First-principles data

Si substituting for one Nb atom at a depth of 1.2 Å in Si-terminated NbSi<sub>2</sub>(10-12), Si does not stay on-site when relaxed by rev-vdW-DF2 => height of Si above the clean surface's top atoms 0.02 Å, displacement of Si from the lattice site 2.06 Å, distance from Si to the nearest Si 2.29 Å, distance from Si to the nearest Nb 2.56 Å, Bader charge of Si -0.11 e, largest displacement of a host atom 1.12 Å
Si adsorbed on Al/Ir-terminated IrAl(110), most favorable site, 2.0 Si atoms nm⁻² by rev-vdW-DF2 => height of Si above the clean surface's top atoms 1.69 Å, distance from Si to the nearest Ir 2.36 Å, distance from Si to the nearest Al 2.85 Å, Bader charge of Si 0.64 e
substitutional Si impurity at a lattice site 5.2 Å beneath the (110) surface of Rh by rev-vdW-DF2 => height of Si above the clean surface's top atoms -5.27 Å, displacement of Si from the lattice site 0.04 Å, distance from Si to the nearest Rh 2.63 Å, Bader charge of Si 0.69 e, largest displacement of a host atom 0.04 Å
Si in place of one Ta atom in the top plane of the Ta(110) surface by rev-vdW-DF2 => height of Si above the clean surface's top atoms -0.19 Å, displacement of Si from the lattice site 0.19 Å, distance from Si to the nearest Ta 2.70 Å, Bader charge of Si -0.92 e, largest displacement of a host atom 0.06 Å
silicon incorporated at one Al lattice site 1.1 Å beneath the Al<sub>3</sub>Ta(110) surface (Al-terminated) by rev-vdW-DF2 => height of Si above the clean surface's top atoms -1.05 Å, displacement of Si from the lattice site 0.00 Å, distance from Si to the nearest Ta 2.66 Å, distance from Si to the nearest Al 2.74 Å, Bader charge of Si -1.10 e, largest displacement of a host atom 0.07 Å
Si in place of one Al atom 4.7 Å below the Al-terminated θ-CuAl2(001) surface by rev-vdW-DF2 => height of Si above the clean surface's top atoms -4.71 Å, displacement of Si from the lattice site 0.01 Å, distance from Si to the nearest Cu 2.54 Å, distance from Si to the nearest Al 2.59 Å, Bader charge of Si -0.60 e, largest displacement of a host atom 0.12 Å
Si-doped Ru(0001) (one substitutional Si in the topmost layer) by rev-vdW-DF2 => height of Si above the clean surface's top atoms -0.04 Å, displacement of Si from the lattice site 0.04 Å, distance from Si to the nearest Ru 2.58 Å, Bader charge of Si 0.18 e, largest displacement of a host atom 0.04 Å
Si antisite (Ni site, 0.3 Å below the surface) in Ni/Si-terminated NiSi(111), shortest axis b, longest axis c by rev-vdW-DF2 => height of Si above the clean surface's top atoms 0.06 Å, displacement of Si from the lattice site 0.44 Å, distance from Si to the nearest Si 2.40 Å, distance from Si to the nearest Ni 2.58 Å, Bader charge of Si 0.01 e, largest displacement of a host atom 0.41 Å
substitutional Si at a lattice site 0.7 Å below the stepped Ir(211) surface by rev-vdW-DF2 => height of Si above the clean surface's top atoms -0.79 Å, displacement of Si from the lattice site 0.12 Å, distance from Si to the nearest Ir 2.56 Å, Bader charge of Si 0.91 e, largest displacement of a host atom 0.18 Å
Si in place of one Mo atom 3.1 Å below the Si-terminated tetragonal MoSi2(112) surface by rev-vdW-DF2 => height of Si above the clean surface's top atoms -3.51 Å, displacement of Si from the lattice site 0.45 Å, distance from Si to the nearest Si 2.37 Å, distance from Si to the nearest Mo 2.82 Å, Bader charge of Si -0.20 e, largest displacement of a host atom 0.67 Å
substitutional Si on the Ni site 0.7 Å below the Ni-terminated δ-Ni<sub>2</sub>Si(100) surface, shortest axis b, longest axis c by rev-vdW-DF2 => height of Si above the clean surface's top atoms -0.06 Å, displacement of Si from the lattice site 0.62 Å, distance from Si to the nearest Ni 2.36 Å, distance from Si to the nearest Si 2.36 Å, Bader charge of Si 0.04 e, largest displacement of a host atom 0.28 Å
substitutional Si impurity at a lattice site 1.2 Å beneath the (110) surface of Cu by rev-vdW-DF2 => height of Si above the clean surface's top atoms -1.04 Å, displacement of Si from the lattice site 0.12 Å, distance from Si to the nearest Cu 2.43 Å, Bader charge of Si 0.17 e, largest displacement of a host atom 0.05 Å
NiAl(110) slab with one Si atom substituted at the Al site 2.1 Å below its Al/Ni-terminated surface by rev-vdW-DF2 => height of Si above the clean surface's top atoms -2.14 Å, displacement of Si from the lattice site 0.02 Å, distance from Si to the nearest Ni 2.32 Å, Bader charge of Si 0.33 e, largest displacement of a host atom 0.10 Å
substitutional Si impurity at a lattice site 3.1 Å beneath the (100) surface of W by rev-vdW-DF2 => height of Si above the clean surface's top atoms -3.13 Å, displacement of Si from the lattice site 0.06 Å, distance from Si to the nearest W 2.68 Å, Bader charge of Si -0.24 e, largest displacement of a host atom 0.10 Å
N-terminated (10-11) surface of epsilon-phase TaN containing one Si-on-Ta point defect at a depth of 3.3 Å by rev-vdW-DF2 => height of Si above the clean surface's top atoms -2.97 Å, displacement of Si from the lattice site 0.44 Å, distance from Si to the nearest N 1.83 Å, Bader charge of Si 1.92 e, largest displacement of a host atom 0.32 Å
Si substituting for one Co atom 1.9 Å beneath the (0001) surface of ferromagnetic Co by rev-vdW-DF2 => height of Si above the clean surface's top atoms -1.97 Å, displacement of Si from the lattice site 0.03 Å, distance from Si to the nearest Co 2.44 Å, Bader charge of Si 0.27 e, change in the slab's magnetic moment -3.6 μB, largest displacement of a host atom 0.02 Å
atomic silicon occupying a subsurface interstice of aluminum/scandium-terminated Al<sub>3</sub>Sc(111), 1.1 Si/nm², most stable site at depth ≤ 2.15 Å by rev-vdW-DF2 (remark: metastable, as a structure with a displaced host atom lies lower) => height of Si above the clean surface's top atoms -0.41 Å, distance from Si to the nearest Al 2.55 Å, distance from Si to the nearest Sc 3.06 Å, Bader charge of Si -1.63 e
substitutional Si impurity at a lattice site 5.2 Å beneath the (111) surface of Mo by rev-vdW-DF2 => height of Si above the clean surface's top atoms -5.18 Å, displacement of Si from the lattice site 0.02 Å, distance from Si to the nearest Mo 2.66 Å, Bader charge of Si -0.43 e, largest displacement of a host atom 0.06 Å
surface-bound atomic silicon on palladium (100), most favorable site, 1.6 Si atoms nm⁻² by rev-vdW-DF2 => height of Si above the clean surface's top atoms 0.89 Å, distance from Si to the nearest Pd 2.27 Å, Bader charge of Si 1.12 e
Si in place of one Ti atom 1.0 Å below the Si-terminated C54-TiSi2(111) surface, axes chosen so that a < b < c by rev-vdW-DF2 (remark: the clean surface is partly reconstructed; a whole plane shifted sideways, so it may depend on the slab's size) => height of Si above the clean surface's top atoms -0.97 Å, displacement of Si from the lattice site 0.50 Å, distance from Si to the nearest Si 2.43 Å, distance from Si to the nearest Ti 2.70 Å, Bader charge of Si -0.07 e, largest displacement of a host atom 0.59 Å